DFT results

Formula & Space group & Case & Functional & Remark & Result \\
\hline
BIr$_4$Mg$_2$Sc$_2$ & I4/mmm & - & PBEsol & - & single-crystal elastic constant C33 238.4 GPa; single-crystal elastic constant C44 31.17 GPa; ν$_H$ 0.348; polycrystalline P-wave velocity 4.572 km s⁻¹; transverse sound velocity v$_t$ of the polycrystalline aggregate 2.206 km s⁻¹; elastic Debye temperature θ$_D$ 299.9 K \\
L21 AlCu$_2$Hf & - & neutral Cu-on-Al antisite, calculated in a cell of 32 atoms & r2SCAN & - & mean radial shift ⟨Δr⟩ of the defect's first neighbours (negative if inward) 0.000 Å; greatest distance moved by any host atom 0.020 Å \\
Ta$_4$W$_5$ & I4/mmm & - & EAM (force field) & - & single-crystal elastic constant C44 122.6 GPa; maximum zone-centre phonon frequency ω$_{max}$ of the modelled cell 189.3 cm^-1; ν$_H$ 0.312; polycrystalline P-wave velocity 4.665 km s⁻¹; transverse sound velocity v$_t$ of the polycrystalline aggregate 2.440 km s⁻¹; elastic Debye temperature θ$_D$ 318.1 K \\
plattnerite (O$_2$Pb) & - & (001) surface plane, 3.4 Å thick layer & optPBE-vdW & - & ionisation energy 8.02 eV \\
ordered Sn$_{0.25}$Ge$_{0.75}$(110) surface & Imm2 & slab thickness 11.9 Å, H-passivated & HSE03+SOC & doubtful: this k-mesh is coarse for a metal & EA 3.67 eV \\
ordered Mg$_{0.2}$Cd$_{0.4}$Hg$_{0.4}$Se(100) surface & I-4m2 & 6.5 Å thick layer & PBEsol & - & specific surface energy 0.34 J m-2 \\
YZnIn2 & P4/mmm & La substituting for Y, 1 in 8 & r2SCAN & - & substitution energy E$_{sub}$ 0.22 eV \\
Ag$_2$CoSc$_3$(010) surface & Cmmm & 6.8 Å thick layer & r2SCAN & - & average distance from each atom to its closest neighbor 2.733 Å; slab thickness between the outermost nuclei 4.823 Å; shortest nearest-neighbor distance 2.522 Å \\
FeScZr$_2$(001) surface & Pnma & 8.5 Å thick layer & MACE-MPA-0 (machine-learned potential) & - & specific surface energy 1.49 J m-2 \\
Ir$_5$Pd & P-3m1 & - & r2SCAN & - & unit cell dimension a 2.728 Å; c-axis lattice parameter 13.38 Å \\
Cl$_6$Mg$_2$Mn & C2/m & sheet, thickness 1 layer & r2SCAN & doubtful: it includes the strain energy of another functional's geometry & formation energy -1.98 eV atom⁻¹ \\
MgAg3 & C2/m & neutral Mg-on-Ag antisite (site 3 of 3), 32-atom cell & r2SCAN & - & mean density of states in a window of roughly ±0.4 eV centred on E$_F$ 0.263 states/eV per atom \\